Calculated properties

According to r2SCAN, BaPdZnSn2 (I-4m2) has an interband ε2 at 0.5 eV of 48, an interband ε2 at 0.75 eV of 18, an interband ε2 at 1 eV of 12, an interband ε2 at 1.25 eV of 8.5, an interband ε2 at 1.5 eV of 10 and an interband ε2 at 2 eV of 18.

At the r²SCAN shifted to the HSE06 gap level, CuLi6O4 (P4_2/nmc) shows a refractive index n (λ → ∞) of 1.72, an electronic dielectric constant of 2.95, a refractive index n (λ = 589 nm) of 1.76, a birefringence Δn at long wavelengths of 0.053, a birefringence at a wavelength of 589 nm of 0.070 and an Abbe coefficient of 18.

At the r2SCAN level, RhLaSbO6 (P312) shows an electron density-of-states effective mass of 5.7 m_e, an effective density of states in the conduction band at 300 K of 3.4e+20 cm^-3, an energy offset of the next same-spin conduction band of 2.34 eV, an energy separation to the opposite-spin conduction band minimum of 2.14 eV, a valence-band hole effective mass of 3.1 m_e and a density of states effective mass of holes of 2.4 m_e.

According to r2SCAN, PtRu (R-3m) has a number of electrons in occupied 4d states per Ru atom of 7.1, a band center ε_4d − EF of occupied Ru states of -3.22 eV, a number of electrons in occupied 5d states per Pt atom of 8.9 and a band center ε_5d − EF of occupied Pt states of -3.71 eV.

According to r2SCAN, Ga3Co4Ti2 (P-3m1) has a density of electronic states at εF of 0.35 per eV per atom.

According to r2SCAN, potassium cyanide (KCN) (R3m) has a shear modulus of elasticity of 7.0 GPa, an E-modulus of 18.9 GPa, a Poisson's ratio (μ) of 0.35, a mass density of 1.87 g/cc, a bulk modulus (K) of 19.4 GPa and a universal anisotropy of 2.1. In experiments on KCN (NaCl structure, Fm-3m), the density is 1.548 g/cm³. In experiments on KCN (cubic, Fm-3m), the bulk modulus is 14.3 GPa (single crystal, 298 K, derived from single-crystal elastic constants).

According to r2SCAN, Cd(BH4)2 (P42nm) has a mh (∥ ab) of 1.5 m_e and a hole effective mass along the c axis of 2.0 m_e.

At the r²SCAN+SOC level, Co2Ac3LiO9 (P-3m1) shows an orbital magnetic moment of cobalt with spins along [0.45 0.91 1] of 0.020 μ_B and an orbital magnetic moment of cobalt with spins along [0.50 1 −0.45] of 0.024 μ_B.

At the r²SCAN+rVV10 level, Hg2KCl5 (Cmcm) shows an energy above the ground-state hull of 94 meV per atom, a cohesion energy of 2.26 eV per atom, a mass density of 4.13 g/cc and a formation enthalpy with spin-orbit coupling of -1.128 eV per atom.

According to r²SCAN+rVV10, Ag3SrSb2 (C2/m) has an interband ε2 at 0.5 eV of 19, an interband ε2 at 0.75 eV of 11, an interband ε2 at 1 eV of 8.3, an interband ε2 at 1.25 eV of 8.1, an interband ε2 at 1.5 eV of 11 and an interband ε2 at 2 eV of 15.

At the r2SCAN level, InSc2N (Cmcm) shows a zz component of the In electric-field-gradient tensor in its principal axis system of 9.72 ×10²¹ V/m², a ηQ(In) of 0.09, an In quadrupolar coupling magnitude of 181 MHz, a position of the highest-frequency peak in the indium NQR spectrum of 30.2 MHz, a zz component of the N electric-field-gradient tensor in its principal axis system of 0.20 ×10²¹ V/m² and a ηQ(N) of 0.18.

At the r²SCAN+U level, Mn3ZnF8 (C222) shows a ΔEf of -2.78 eV per atom.

According to r2SCAN, SnTiZrC (P6_3mc) has a DOS at the Fermi level (SOC included) of 0.43 per eV per atom.

According to r2SCAN, Sc5Rh4Ag (P4/mmm) has a bare plasma frequency ωpl of 4.17 eV, a root-mean-square Fermi velocity of 5.51 ×10⁵ m/s, a ρ0 × λ of 16.8 ×10⁻¹⁶ Ω m², a minimum plasma frequency of 4.09 eV, a maximum plasma frequency of 4.32 eV and a resistivity scaling figure of merit ρλ for the best axis of 16.7 ×10⁻¹⁶ Ω m².

According to r2SCAN, RbYS2O8 (P-3) has a ΔEf of -2.26 eV per atom.

According to r2SCAN, In2YLa6 (C2/m) has a resistivity–mean free path product along the worst axis of 30.5 ×10⁻¹⁶ Ω m².